DFT results

electron-impact ion-pair formation from gas-phase In(NH2) giving In⁺ + NH2⁻
functional: B2GP-PLYP-D3(BJ)//ωB97X-D3(BJ)
remark: not checked against measurements
reaction threshold energy from thermochemistry at 0 K: 8.14 eV

dissociative ionization of gaseous RuF2(CO)2 by electron impact to give RuF2(CO) + CO⁺ + 2 e⁻
functional: r²SCAN-D4//ωB97X-D3(BJ)
remark: not checked against measurements; a ground state's spin is unsure
reaction threshold energy from thermochemistry at 0 K: 15.48 eV

α-cristobalite SiO2(101) with 4.9 single silanols per nm², reaction O-SiMe3* + OH → O-SiMe2(CH2)* + H2O (hydrogen abstraction by a radical; following O-H* + SiMe3(NMe2) → O-SiMe3* + HNMe2; the grafted Si is bonded to one O of the surface), 1.63 nm² cell
functional: ωB97M-V//r²SCAN+rVV10
remark: not checked against measurements
overall reaction energy, from separated reactants to separated products: -0.73 eV
reaction energy ΔE, separated reactants → adsorbed products (before desorption): -0.84 eV
desorption energy of the gaseous product: 0.11 eV

gas-phase dissociative electron attachment e⁻ + SeMe(SiH3) → SeMe⁻ + SiH3
functional: B2GP-PLYP-D3(BJ)//ωB97X-D3(BJ)
remark: not checked against measurements
reaction threshold energy from thermochemistry at 0 K: 1.45 eV

(105)[010] symmetric tilt boundary of C11b-MoSi2
functional: RPBE
remark: not checked against measurements
grain boundary formation energy: 1.508 J/m²

bare Ru(0001) versus amorphous Al2O3 with 7.2 OH per nm², initial uptake of trimethylaluminium with no inhibitor, precursor at 10 Pa
functional: transition-state theory on rev-vdW-DF2//r²SCAN+rVV10 (no better than guessing on published processes)
remark: this method missed its lab check on sticking probabilities; first steps on ideal surfaces, not a film's selectivity; one patch of a glass that a learned potential made; the slab has a lower form; this approach missed its lab check on selectivity; uptake on Ru(0001) may be too high
log10(R_Ru(0001)/R_Al2O3) for uptake at 150 °C: 0.0
log10(R_Ru(0001)/R_Al2O3) for uptake at 250 °C: 0.0
log10(R_Ru(0001)/R_Al2O3) for uptake at 350 °C: 0.0

w-Al0.67Sc0.33N:Gd with Gd at 8.33% of cation sites, cell and ions relaxed to zero stress, one Al28Sc16Gd4N48 SQS cell, single ferroelectric domain
functional: hybrid DFT (HSE06)
remark: the same calculation in r2SCAN+rVV10 missed its lab check
piezoelectric charge coefficient (d33): 24.4 pm/V
piezoelectric charge coefficient (d31): -9.2 pm/V
piezoelectric charge coefficient (d15): -3.0 pm/V
thin-film piezoelectric coefficient d33,f along c, substrate-clamped: 12.51 pm/V

am-InGaZnO4, Ga atom (neighbours O at 1.84, 1.85 and 1.87 Å; H at 1.69 Å; nearest metal Ga at 2.97 Å; 1.69 Å from the defect) at interstitial H (charge -1; as H on metal; nearest metals Ga at 1.7 Å, Zn at 1.7 Å, Ga at 3.0 Å, In at 3.3 Å and Ga at 3.4 Å)
functional: HSE06 ΔSCF on r²SCAN geometries
remark: not checked against measurements; a learned potential made the glass; the structure isn't a minimum in HSE06; usually not the lowest form at this charge; without the cell's charged background, about 0.2 eV higher per unit of positive charge
Ga 2p BE shift vs. mean Ga BE of the defect-free film: -0.23 eV